reaction RuH2(CO)2(g) → RuH2(CO)(g) + CO(g) / PBE0-D3(BJ)//ωB97X-D3(BJ) (remark: not checked against measurements) / bond dissociation energy at 0 K: 1.82 eV
Σ17 (410)[001] symmetric tilt grain boundary in CsCl-type RhAl / r2SCAN / shortest Al-Al distance: 2.66 Å / shortest Al-Rh distance: 2.43 Å / shortest Rh-Rh distance: 2.56 Å
Ru [P63/mmc], decohesion at a (0001) layer of beryllium atoms substituting for ruthenium, Γ_Be = 3.95 nm⁻² (1 per 4 primitive 2D cells), cell charge q = 0, cleaved between atomic planes spaced by 2.13 Å / PBEsol on rescaled r²SCAN geometries (remark: not checked against measurements) / change in the rigid work of separation per Be atom (from the pure crystal's): -0.89 eV / peak traction (in rigid separation, estimated at r2SCAN's peak opening): 38.3 GPa / relative change in the peak traction (from the pure crystal's, estimated at r2SCAN's peak opening): -9.1 %
bare AlN(10-10), surface N atom (bonded to 3 Al, and to W of the adsorbate; 0.1 Å above the adsorbate-free surface's top heavy atom) beside intact adsorbed WF6, coverage 1.08 per nm² / HSE06 ΔSCF on r²SCAN+rVV10 geometries (remark: its lab check passed, but had no case like this; partly dissociated, with a bond stretched by over 18%; at best metastable, as a reacted form is lower; less sure, as electrons probably drifted into a level that the hole pulls down) / core-level N 1s binding energy (from the vacuum level of the adsorbate-free surface, calibrated to one measured line): 403.00 eV / core-level N 1s binding-energy shift (relative to the substrate's own line): 1.88 eV